Task: estimate the RPBE on r²SCAN geometries result for Pt_Nb substitutional defect in amorphous NbN (averaged over the different sites) (remark: not checked against measurements; a learned potential made the glass; some hops don't start from their lowest state; some hops end in hardly any well; sites were chosen for an easy hop of the host's atom).
Answer: vacancy exchange barrier with a neighboring Nb vacancy 0.77 eV